Calculated properties

TiO2 in the rutile structure with Ce occupying 1 of the Ti sites in 8 formula units, stress-free, space group Cm, the ideal rutile cell's axes a ≤ b, single domain at 0 K and fixed strain
functional: DFT-PBEsol
remark: the same calculation in r2SCAN+rVV10 missed its lab check; functionals disagree on how polar it is; the cell is polar, so this may be a frozen ferroelectric's response; undoped rutile TiO2 comes out much too soft
differential permittivity along c averaged over fields from −1 to +1 MV/cm: 145
induced polarization P_ind at E = 1 MV/cm (along c, stiffer polarity): 11.08 μC cm⁻²
dielectric energy density at 1 MV/cm along the stiffer of the ±c directions: 5.20 J/cm³
field-induced polarization at 1 MV/cm along c (softer field polarity): 14.33 μC cm⁻²
capacitive energy density at a c-axis field of 1 MV/cm (dielectrically softer polarity): 7.24 J/cm³

rutile-type TiO2–SnO2 superlattice with (110) interfaces, 3 and 1 cation planes in turn, stress-free, space group P1, the ideal rutile cell's axes a ≤ b, single domain at 0 K and fixed strain
functional: DFT (LDA)
remark: the same calculation in r2SCAN+rVV10 missed its lab check; the rutile cell can't hold a distortion that may lower it; the cell is polar, so this may be a frozen ferroelectric's response; undoped rutile TiO2 comes out much too soft
effective dielectric permittivity across the layers for a field swing of ±1 MV/cm: 45.0
polarization induced by 1 MV/cm (normal to the layers, in the stiffer sense): 3.89 μC/cm²
energy density stored at 1 MV/cm (normal to the layers, in the stiffer sense): 1.94 J/cm³
polarization induced by 1 MV/cm (normal to the layers, in the softer sense): 3.90 μC/cm²
energy density stored at 1 MV/cm (normal to the layers, in the softer sense): 1.94 J/cm³

perovskite BaTiO3 with 1 Mg_Ti and 2 Ta_Ti substitutions in 8 formula units, T = 0 K, single domain, strain fixed at the zero-stress geometry, most favorable configuration found, SG Cm, pseudocubic a ≤ b ≤ c
functional: DFT-PBEsol
remark: the same calculation in r2SCAN+rVV10 missed its lab check; the cell is polar, so this may be a frozen ferroelectric's response
effective dielectric constant along the a axis over a ±1 MV/cm field range: 68.0
electric-field-induced polarisation at 1 MV/cm along the stiffer of the ±a directions: 5.45 μC cm⁻²
a-axis stored energy density U at 1 MV/cm for the stiffer polarity: 2.59 J/cm³
induced polarization along the a axis at 1 MV/cm for the softer field polarity: 6.42 μC cm⁻²
energy storage density at 1 MV/cm along the a axis, in the softer sense: 3.17 J/cm³

TiO2 in the rutile structure with Te occupying 2 of the Ti sites in 8 formula units, single-domain Cm phase at 0 K, one quasirandom cell, lattice parameters fixed at their stress-free values, ideal rutile frame with a ≤ b
functional: r²SCAN+rVV10 with PBEsol's Born charges and ε∞
remark: this method missed its lab check; the cell is polar, so this may be a frozen ferroelectric's response; undoped rutile TiO2 comes out much too soft
effective dielectric constant along the b axis over a ±1 MV/cm field range: 159
induced dipole moment per unit volume along b at 1 MV/cm (dielectrically stiffer sense): 13.25 μC cm⁻²
energy stored per unit volume in a 1 MV/cm field along the stiffer of the ±b directions: 5.36 J/cm³
b-axis polarisation at 1 MV/cm relative to zero field (softer sense): 14.73 μC cm⁻²
charged energy density for a b-axis field of 1 MV/cm with the dielectrically softer polarity: 6.54 J/cm³